Relaxed structures from a DFT study of interstitial Be at the In core of the 90° Shockley partial in InP (F-43m)

They can include metastable forms and reference structures, such as a clean host or a free molecule. Learned potentials proposed many of the starting structures, and made any amorphous part.

The defect in the dipole's cell (BeIn288P288), relaxed in r2SCAN:
577
Lattice="20.4103 -20.5032 0.021 22.9027 20.5032 -0.0398 0 0 16.707" pbc="T T T"
P 16.275 -14.095 0.014
P 23.5 -14.093 0.009
In 18.69 -13.242 0.013
P 11.414 -10.671 0.022
P 18.671 -10.678 0.007
In 21.082 -9.823 0.007
P 21.135 -7.263 0.003
P 28.3 -7.27 0.001
In 8.94 -6.394 0.009
In 23.544 -6.395 0.002
In 30.701 -6.433 0.018
P 30.772 -3.879 -0.003
P 37.687 -3.927 -0.002
P 8.835 -3.834 0.002
P 23.691 -3.837 -0.006
In 3.957 -2.987 0.002
In 18.938 -2.991 -0.002
P 19.369 -0.455 -0.008
In 1.112 0.427 0.006
P 36.876 2.931 -0.001
P 22.069 2.991 -0.008
P 14.976 3.142 0.018
In 39.282 3.844 -0.019
In 17.382 3.918 0.012
In 24.495 3.864 -0.014
P 10.261 6.366 -0.001
P 17.433 6.449 0.011
P 24.597 6.419 -0.006
P 31.881 6.356 0.033
In 12.649 7.231 -0.012
In 34.304 7.242 -0.005
In 19.833 7.288 0
In 27.023 7.259 -0.003
P 12.644 9.767 -0.004
P 19.835 9.833 0.004
P 27.049 9.822 -0.008
In 15.038 10.623 0.032
In 22.234 10.691 -0.008
In 29.469 10.672 0.004
P 22.18 13.245 -0.014
P 29.431 13.238 -0.018
In 17.385 14.033 -0.004
In 24.583 14.098 -0.021
P 24.454 16.654 -0.035
In 19.632 17.494 -0.027
P 3.539 -0.447 0.053
In 14.832 0.622 0.13
In 31.878 3.769 0.095
P 15.002 13.165 0.079
In 33.169 -3.061 0.244
P 33.92 -0.621 0.855
In 12.231 0.506 1.031
P 35.997 -0.606 1.789
P 12.738 -3.691 1.942
In 12.666 -6.297 2.037
P 30.031 -0.496 1.987
In 25.389 0.444 1.991
In 6.709 3.927 2.038
In 9.046 7.295 2.033
P 17.619 -17.512 2.101
In 20.021 -16.65 2.103
P 19.907 -14.094 2.099
P 27.067 -14.041 2.077
In 15.022 -13.274 2.103
In 22.306 -13.236 2.097
P 15.034 -10.688 2.095
P 22.281 -10.681 2.092
P 29.449 -10.677 2.082
In 31.861 -9.892 2.09
In 10.213 -9.774 2.114
In 17.459 -9.832 2.098
In 24.677 -9.812 2.093
P 31.849 -7.362 2.087
P 17.518 -7.261 2.1
P 24.718 -7.261 2.088
P 10.23 -7.179 2.097
In 19.945 -6.409 2.094
In 27.121 -6.418 2.085
P 27.224 -3.865 2.072
P 5.216 -3.822 2.102
P 20.101 -3.847 2.097
In 36.519 -3.109 2.103
In 15.283 -2.959 2.057
In 22.528 -2.967 2.08
In 29.623 -3.032 2.079
In 7.63 -2.933 2.122
P 15.937 -0.463 2.133
P 22.942 -0.428 2.063
In 4.756 0.44 2.114
In 18.32 0.432 2.116
In 40.854 0.44 2.057
P 4.369 2.984 2.078
P 18.505 2.987 2.093
P 25.707 2.991 2.061
In 35.545 3.704 2.09
In 28.171 3.816 2.065
In 13.745 3.866 2.127
In 20.909 3.861 2.086
P 35.505 6.312 2.071
P 13.802 6.406 2.099
P 21.002 6.414 2.089
P 28.243 6.388 2.078
In 16.218 7.236 2.101
In 30.679 7.234 2.125
In 23.409 7.28 2.085
P 16.229 9.781 2.116
P 23.434 9.838 2.082
P 30.703 9.821 2.093
In 18.622 10.655 2.093
In 25.847 10.693 2.08
P 18.578 13.206 2.092
P 25.809 13.256 2.071
In 20.965 14.082 2.076
In 28.223 14.118 2.072
P 20.838 16.636 2.06
In 23.221 17.508 2.052
P 22.859 20.056 2.052
In 34.23 -6.524 2.21
P 7.213 -0.388 2.211
P 11.335 2.847 2.156
P 33.035 2.872 2.231
P 34.169 -3.995 2.364
In 32.36 0.387 2.615
Be 10.872 1.091 3.36
P 12.297 -0.374 3.822
In 28.833 0.421 4.031
In 37.123 0.414 3.999
P 13.861 -7.182 4.149
In 11.571 -2.908 4.091
P 26.441 -0.44 4.13
P 39.608 -0.441 4.091
In 39.281 3.834 4.144
P 10.258 6.559 4.146
P 24.444 16.649 4.144
In 19.647 17.527 4.142
P 21.222 -17.519 4.189
In 23.608 -16.648 4.192
P 16.274 -14.105 4.185
P 23.499 -14.098 4.187
In 18.689 -13.249 4.185
In 25.883 -13.23 4.185
P 11.418 -10.682 4.194
P 18.676 -10.687 4.181
P 25.85 -10.686 4.181
In 28.248 -9.864 4.176
In 13.829 -9.777 4.173
In 21.086 -9.83 4.181
P 21.14 -7.272 4.177
P 28.251 -7.328 4.174
In 30.665 -6.584 4.181
In 16.313 -6.377 4.182
In 23.544 -6.4 4.174
In 9.024 -6.267 4.188
P 30.644 -4.068 4.15
P 37.708 -3.897 4.202
P 16.435 -3.807 4.188
P 23.686 -3.846 4.167
P 9.04 -3.646 4.183
In 3.939 -2.989 4.182
In 18.909 -2.974 4.179
In 26.095 -2.985 4.159
P 3.558 -0.443 4.172
P 19.363 -0.44 4.245
In 1.141 0.434 4.161
In 21.798 0.44 4.18
In 14.745 0.452 4.165
In 8.441 0.684 4.214
P 29.358 2.944 4.176
P 14.937 2.994 4.176
P 22.084 2.99 4.169
P 36.855 2.964 4.163
P 7.825 3.167 4.171
In 17.343 3.853 4.178
In 24.511 3.856 4.154
In 10.171 4.064 4.23
P 31.877 6.349 4.234
P 17.405 6.4 4.188
P 24.615 6.419 4.165
In 34.307 7.226 4.164
In 12.676 7.312 4.184
In 19.808 7.261 4.175
In 27.038 7.277 4.163
P 12.648 9.838 4.178
P 19.825 9.812 4.177
P 27.078 9.849 4.163
In 15.059 10.629 4.21
In 22.224 10.682 4.17
In 29.5 10.725 4.173
P 22.175 13.237 4.165
P 29.503 13.313 4.156
In 17.394 14.058 4.185
In 24.577 14.094 4.157
In 31.861 3.762 4.315
P 15.028 13.158 4.253
In 32.938 -3.115 4.444
P 32.252 -0.639 5.084
P 30.177 -0.64 5.938
In 11.023 0.622 5.918
P 12.738 -3.704 6.245
In 29.589 -3.129 6.227
P 36.137 -0.488 6.15
P 7.154 -0.366 6.192
In 4.721 0.444 6.242
In 40.844 0.431 6.17
In 25.359 0.458 6.246
P 11.418 3.112 6.235
In 28.138 3.851 6.239
P 25.812 13.253 6.242
In 28.226 14.118 6.24
P 20.844 16.653 6.234
In 23.229 17.523 6.233
P 22.88 20.072 6.208
P 17.604 -17.518 6.275
In 20.012 -16.661 6.278
P 19.9 -14.102 6.277
P 27.073 -14.031 6.292
In 15.064 -13.231 6.273
In 22.301 -13.245 6.279
P 15.05 -10.658 6.257
P 22.276 -10.688 6.273
P 29.451 -10.657 6.275
In 31.86 -9.863 6.294
In 10.215 -9.778 6.282
In 17.475 -9.82 6.267
In 24.671 -9.82 6.269
P 17.53 -7.257 6.257
P 24.707 -7.271 6.266
P 31.849 -7.332 6.294
P 10.229 -7.182 6.276
In 19.955 -6.408 6.264
In 27.112 -6.448 6.267
In 12.666 -6.309 6.254
P 20.106 -3.852 6.256
P 27.192 -3.899 6.258
P 5.221 -3.82 6.261
In 22.532 -2.977 6.258
In 36.505 -3.027 6.272
In 7.628 -2.906 6.251
In 15.254 -2.922 6.294
P 22.948 -0.439 6.262
In 18.112 0.435 6.304
P 4.37 2.991 6.265
P 18.484 2.977 6.269
P 25.689 3.003 6.253
In 20.898 3.847 6.255
In 35.632 3.833 6.281
In 6.71 3.937 6.302
In 13.842 3.898 6.277
P 13.837 6.437 6.261
P 20.998 6.406 6.26
P 28.233 6.414 6.258
P 35.552 6.4 6.257
In 9.051 7.314 6.266
In 16.242 7.263 6.284
In 23.408 7.272 6.251
In 30.668 7.259 6.3
P 16.244 9.803 6.298
P 23.436 9.832 6.254
P 30.699 9.839 6.267
In 18.639 10.661 6.268
In 25.849 10.688 6.25
P 18.593 13.208 6.265
In 20.974 14.098 6.252
In 34.242 -6.513 6.356
P 15.63 -0.376 6.391
P 33.214 2.932 6.409
P 34.189 -3.981 6.453
In 33.815 0.439 6.804
P 10.526 -0.489 8.111
In 29.13 0.426 8.168
In 37.351 0.39 8.205
In 13.837 -9.807 8.35
P 13.89 -7.228 8.32
In 16.332 -6.402 8.347
P 16.483 -3.843 8.339
P 23.694 -3.839 8.349
In 11.284 -2.979 8.262
In 18.932 -2.989 8.347
In 26.105 -2.962 8.341
P 19.353 -0.452 8.335
P 26.634 -0.437 8.259
P 39.754 -0.45 8.294
In 1.165 0.43 8.34
In 21.765 0.444 8.325
P 7.92 3.02 8.346
P 22.07 2.991 8.347
P 29.393 2.971 8.304
In 39.284 3.845 8.333
In 24.494 3.865 8.339
P 24.598 6.421 8.346
P 10.255 6.465 8.334
In 34.304 7.242 8.348
In 27.023 7.263 8.35
P 12.652 9.804 8.348
P 27.052 9.827 8.345
In 22.242 10.699 8.344
P 29.437 13.248 8.337
P 22.19 13.254 8.339
In 17.392 14.043 8.349
In 24.593 14.108 8.333
P 24.47 16.666 8.318
In 19.636 17.5 8.326
P 21.219 -17.522 8.366
In 23.602 -16.65 8.376
P 16.277 -14.094 8.366
P 23.507 -14.093 8.366
In 18.692 -13.242 8.367
In 25.878 -13.179 8.37
P 11.414 -10.67 8.376
P 18.673 -10.678 8.36
P 25.869 -10.639 8.361
In 21.085 -9.824 8.362
In 28.273 -9.808 8.366
P 21.138 -7.264 8.357
P 28.301 -7.263 8.36
In 8.945 -6.38 8.366
In 23.547 -6.397 8.357
In 30.704 -6.43 8.373
P 30.773 -3.877 8.351
P 37.691 -3.919 8.351
P 8.851 -3.815 8.356
In 3.973 -2.974 8.361
P 3.615 -0.426 8.366
In 8.143 0.458 8.381
P 36.877 2.933 8.352
P 15.007 3.11 8.369
In 31.878 3.77 8.448
In 10.274 3.932 8.374
In 17.387 3.913 8.362
P 31.881 6.356 8.386
P 17.445 6.45 8.367
In 12.659 7.274 8.353
In 19.841 7.293 8.352
P 19.844 9.84 8.357
In 15.049 10.643 8.387
In 29.471 10.68 8.357
P 15.008 13.182 8.432
In 14.553 0.598 8.543
In 33.17 -3.058 8.598
P 33.92 -0.619 9.209
In 12.079 0.599 9.831
P 35.999 -0.604 10.143
P 12.76 -3.737 10.284
P 30.032 -0.497 10.342
In 25.39 0.444 10.339
P 27.077 -14.043 10.438
P 15.033 -10.689 10.445
P 22.283 -10.681 10.448
P 29.452 -10.674 10.448
In 17.458 -9.831 10.449
P 31.85 -7.356 10.445
P 17.516 -7.261 10.447
P 24.719 -7.261 10.446
In 19.943 -6.408 10.445
In 27.123 -6.421 10.448
In 12.67 -6.322 10.383
P 27.225 -3.867 10.43
P 20.098 -3.847 10.446
In 22.525 -2.967 10.431
In 29.624 -3.033 10.436
In 15.284 -2.936 10.407
P 22.943 -0.428 10.403
In 40.868 0.442 10.399
P 4.385 2.982 10.436
P 11.425 3.025 10.426
P 18.506 2.984 10.447
P 25.706 2.991 10.415
In 35.545 3.703 10.443
In 28.17 3.816 10.418
In 6.732 3.921 10.415
In 20.904 3.86 10.44
In 13.783 3.953 10.429
P 35.505 6.311 10.424
P 21.004 6.414 10.442
P 28.241 6.388 10.431
In 9.058 7.295 10.421
In 23.41 7.281 10.438
P 23.436 9.839 10.436
P 30.701 9.82 10.445
In 18.639 10.674 10.447
In 25.848 10.695 10.434
P 18.587 13.221 10.445
P 25.812 13.257 10.426
In 20.973 14.091 10.429
In 28.225 14.12 10.431
P 20.844 16.644 10.412
In 23.228 17.513 10.403
P 22.878 20.062 10.378
P 17.621 -17.511 10.453
In 20.023 -16.651 10.454
P 19.909 -14.095 10.452
In 15.022 -13.274 10.455
In 22.309 -13.237 10.453
In 31.862 -9.886 10.452
In 10.21 -9.774 10.467
In 24.679 -9.812 10.455
P 10.227 -7.181 10.451
P 5.226 -3.82 10.46
In 36.521 -3.106 10.456
In 7.645 -2.929 10.488
P 15.909 -0.445 10.453
In 4.774 0.437 10.477
In 18.284 0.43 10.452
P 13.843 6.479 10.452
In 30.677 7.233 10.478
In 16.25 7.275 10.454
P 16.247 9.813 10.469
In 34.231 -6.519 10.566
P 7.228 -0.385 10.576
P 33.035 2.872 10.585
P 34.17 -3.992 10.718
In 32.361 0.386 10.971
P 12.342 -0.449 12.193
In 11.633 -2.911 12.435
P 39.616 -0.44 12.434
In 28.833 0.42 12.384
In 37.128 0.413 12.35
P 21.218 -17.521 12.542
In 23.606 -16.654 12.544
P 16.273 -14.104 12.538
P 23.502 -14.102 12.542
In 18.688 -13.249 12.537
In 25.89 -13.237 12.543
P 11.417 -10.685 12.546
P 18.673 -10.686 12.533
P 25.853 -10.692 12.54
In 28.255 -9.878 12.548
In 13.83 -9.784 12.526
In 21.083 -9.829 12.534
P 21.136 -7.27 12.53
P 28.253 -7.339 12.537
P 13.861 -7.195 12.502
In 30.665 -6.587 12.54
In 16.311 -6.38 12.531
In 23.541 -6.397 12.528
In 9.024 -6.253 12.543
P 30.644 -4.07 12.507
P 16.434 -3.813 12.533
P 23.683 -3.844 12.519
P 9.064 -3.64 12.544
In 3.933 -2.998 12.535
In 18.904 -2.975 12.528
In 26.093 -2.983 12.513
P 3.536 -0.453 12.512
P 26.438 -0.439 12.481
In 1.128 0.431 12.505
In 14.727 0.409 12.526
In 21.807 0.44 12.521
P 29.357 2.943 12.529
P 14.921 2.974 12.496
P 22.082 2.991 12.524
P 36.855 2.963 12.516
P 7.868 3.116 12.513
In 17.315 3.84 12.525
In 39.281 3.834 12.496
In 10.259 3.941 12.528
In 24.508 3.856 12.508
P 17.408 6.392 12.539
P 24.614 6.418 12.519
P 10.261 6.475 12.504
In 34.306 7.224 12.516
In 12.655 7.299 12.537
In 19.807 7.257 12.529
In 27.038 7.275 12.516
P 12.644 9.829 12.535
P 19.825 9.809 12.531
P 27.077 9.846 12.517
In 22.223 10.679 12.524
In 29.5 10.724 12.526
P 22.172 13.234 12.518
P 29.506 13.309 12.511
In 17.393 14.058 12.539
In 24.573 14.089 12.511
P 24.437 16.644 12.497
In 19.647 17.527 12.494
P 37.708 -3.897 12.555
P 19.38 -0.444 12.564
P 31.875 6.348 12.586
In 15.054 10.625 12.564
P 15.027 13.156 12.608
In 8.328 0.598 12.698
In 31.86 3.761 12.668
In 32.938 -3.117 12.8
P 32.252 -0.64 13.44
In 10.818 0.568 13.926
P 30.176 -0.64 14.293
P 36.14 -0.49 14.502
In 40.837 0.428 14.522
P 17.599 -17.52 14.628
In 20.006 -16.661 14.629
P 19.896 -14.102 14.629
P 27.076 -14.061 14.645
In 15.063 -13.23 14.628
In 22.297 -13.245 14.627
P 15.047 -10.657 14.615
P 22.272 -10.688 14.625
P 29.456 -10.71 14.638
In 10.214 -9.781 14.633
In 17.472 -9.82 14.62
In 24.667 -9.82 14.62
P 17.526 -7.257 14.61
P 24.704 -7.271 14.619
P 10.228 -7.188 14.627
In 19.95 -6.407 14.617
In 27.109 -6.446 14.619
In 12.668 -6.326 14.611
P 5.196 -3.854 14.613
P 20.103 -3.85 14.608
P 27.189 -3.898 14.611
P 12.745 -3.736 14.612
In 29.587 -3.128 14.581
In 15.254 -2.953 14.647
In 22.529 -2.974 14.61
In 36.504 -3.032 14.626
In 7.602 -2.94 14.601
P 6.977 -0.447 14.62
P 22.946 -0.437 14.613
In 4.607 0.424 14.634
In 18.183 0.432 14.636
In 25.358 0.458 14.599
P 4.362 2.981 14.616
P 11.424 2.99 14.596
P 18.473 2.981 14.623
P 25.689 3.003 14.606
In 20.89 3.846 14.609
In 28.137 3.85 14.592
In 35.633 3.832 14.634
In 6.72 3.9 14.612
In 13.8 3.861 14.583
P 13.832 6.408 14.607
P 20.994 6.403 14.616
P 28.232 6.413 14.612
P 35.552 6.399 14.61
In 9.071 7.246 14.617
In 16.229 7.251 14.625
In 23.404 7.266 14.606
P 23.429 9.824 14.61
P 30.698 9.835 14.62
In 18.632 10.654 14.619
In 25.842 10.675 14.604
P 18.588 13.201 14.618
P 25.798 13.236 14.597
In 20.968 14.093 14.605
In 28.21 14.094 14.59
P 20.837 16.648 14.588
In 23.222 17.518 14.585
P 22.87 20.068 14.557
In 31.855 -9.88 14.651
P 31.847 -7.347 14.651
In 34.239 -6.521 14.712
P 15.731 -0.417 14.703
In 30.667 7.256 14.654
P 16.238 9.792 14.65
P 34.187 -3.987 14.808
P 33.215 2.931 14.762
In 33.818 0.438 15.157
P 10.495 -0.514 16.273
In 29.126 0.427 16.521
In 11.255 -2.971 16.591
P 26.629 -0.434 16.614
In 37.35 0.388 16.56
P 21.209 -17.522 16.719
In 23.593 -16.65 16.718
In 25.874 -13.187 16.707
P 25.866 -10.645 16.709
In 13.836 -9.804 16.712
In 28.271 -9.816 16.705
P 13.888 -7.223 16.688
In 16.333 -6.409 16.705
P 16.487 -3.849 16.699
In 26.101 -2.958 16.693
P 39.753 -0.453 16.651
In 8.127 0.396 16.7
In 21.779 0.443 16.686
P 7.868 2.963 16.691
P 29.393 2.972 16.657
In 10.223 3.815 16.683
